Task: estimate the DFT (r2SCAN) result for w-GaN with 16.7% Sc on the cation sublattice, ordered as complete columns parallel to c (zero stress, Ga₄₀Sc₈N₄₈ supercell, homogeneous polarization switching via the layered hexagonal phase) (remark: the same calculation in r2SCAN+rVV10 missed its lab check; real films switch at far lower fields).
Answer: homogeneous-switching coercive field from the path's steepest slope, forward 34.3 MV/cm and ideal coercive field from the steepest point of the switching energy profile, backward 34.4 MV/cm

Task: estimate the DFT (LDA) result for manganese-doped HfO₂ in the polar Pca2_1 phase, Mn on 3.12% of cation sites with compensating V_O on 1.56% of O sites (zero stress, single Hf₃₁MnO₆₃ SQS, homogeneous polarization switching via Pbcm, O ions crossing the cation planes) (remark: the same calculation in r2SCAN+rVV10 missed its lab check; real films switch at far lower fields).
Answer: homogeneous-switching coercive field from the path's steepest slope, forward 17.7 MV/cm and ideal coercive field from the steepest point of the switching energy profile, backward 17.7 MV/cm